Calculated properties

| crystal | symmetry | case | theory | remark | near-Fermi-level density of states (DOS, window half-width ≈ 0.4 eV) [states/eV per atom] | spin polarization near the Fermi level [%] | total spin magnetic moment of the cell [μB] | maximum atom-resolved spin moment [μB] |
|---|---|---|---|---|---|---|---|---|
| HfTiMn4 | F-43m | neutral Hf-on-Ti antisite, 24-atom cell | MS-B86bl | doubtful | 0.879 | 23.78 | 12.43 | 1.099 |